DFT results

When the fcc Cu(111) junction with an Cl areal density of 12 × 10¹⁸ m⁻² between the two Cu leads (bottom-up layer sequence, 0° between close-packed rows, leads aligned with one another) is calculated with DFT (r2SCAN) (remark: an idealized interface), the mean net Bader charge on interlayer Cl is -0.53 e and the minimum Cl-Cu distance is 2.36 Å.
When 7.9 Cl atoms/nm² at the interface between CsCl-type RuAl(110) and CsCl-type RuAl(110) (layers listed bottom to top, close-packed directions aligned) is calculated with DFT (r2SCAN) (remark: an idealized interface), the mean net Bader charge on interlayer Cl is -0.64 e, the minimum Cl-Al distance is 2.45 Å and the minimum Cl-Ru distance is 2.40 Å.